formula; space group; method; mean atomic volume [A^3/atom]
BiLaO₁₂Ta₂Y₂; C2/c; DFT (r2SCAN); 13
Ti2Ta4Ge2C3N; R-3m; DFT (r2SCAN); 13
Hf₃InO; Pm-3m; DFT (r2SCAN); 18
Ga₃O₆Tl; Pna2₁; r2SCAN+rVV10; 11